Within HSE06, a neutral oxygen vacancy (site 1 of 3) in Hf₃ZrO₈ (C2/m) (supercell of 36 atoms) is found to have a calculated widest gap near the Fermi level of 3.161 eV and a calculated gap between filled and empty levels of 1.944 eV.

A (100) slab of YNiP₂ (I-4m2) (film thickness 5.7 Å) was studied in r2SCAN+rVV10, where its density of states within about 0.2 eV of the Fermi level equals 0.534 states/eV per atom.

K₂Sn₃Te₅ (C2/m) was studied in SevenNet-l3i5+D3(BJ) (machine-learned potential), where its bulk modulus equals 21 GPa.

Mg₂Al₂Te₂Se₃ (C2/m) was studied in rev-vdW-DF2, where its calculated band gap equals 0.00 eV.

Neutral antisite strontium on the lanthanum sublattice (site 1 of 2) in SrLa₂ZrO₆ (R3) (70-site supercell, all Δμ = 0 relative to the elemental phases) was studied in SevenNet-l3i5 (machine-learned potential), where its formation energy equals 2.03 eV.

Within mBEEF, Al substituting for Si (site 1 of 2) in Zr2Si (P31m) (1 in 9) is found to have a density of states within about 0.4 eV of the Fermi level of 0.847 states/eV per atom.

Within r²SCAN, a (100) slab of Zr₂Rh₂Ag (P4/mbm) (film thickness 11.2 Å) is found to have a surface energy of 1.94 J/m2.

Within HSE06, a (11-20) slab of CsYSnCl₆ (P312) (film thickness 10.8 Å) is found to have an ionization energy of 7.01 eV.

A (11-20) slab of TaWC₂ (P-6m2) (film thickness 5.9 Å) was studied in r²SCAN, where its density of states within about 0.2 eV of the Fermi level equals 0.604 states/eV per atom.

HfTaIr₆ (Fm-3m) was studied in r²SCAN, where its transverse speed of sound in a polycrystal equals 3.098 km/s and its elastic Debye temperature equals 414.4 K.

V2Ni8AlGa (P-1) was studied in LDA, where its density of states within about 0.4 eV of the Fermi level equals 0.849 states/eV per atom.

Within SevenNet-l3i5 (machine-learned potential), a neutral fluorine vacancy (next to 1 Al and 1 Mg) in Na₂MgAlF₇ weberite (44-site supercell, all Δμ = 0 relative to the elemental phases) is found to have a formation energy of 5.50 eV.

Within LDA, a freestanding sheet of ZrNbSe₄ (P2/m) (layer count 1) (remark: doubtful) is found to have a work function of 5.33 eV.

Within MACE-MPA-0 (machine-learned potential), Ti₆CoNi₅ (C2/m) is found to have a bulk modulus of 147 GPa.

The (110) surface of AgBO2 (I-42d) (4.9 Å film) was studied in LDA (remark: doubtful: it includes the strain energy of another functional's geometry), where its surface energy equals 0.73 J/m2.

Within HSE06, a tantalum-on-titanium substitution in HfTiMoSi₆ (P2) (1 out of 4) is found to have a density of states within about 0.4 eV of the Fermi level of 0.218 states/eV per atom.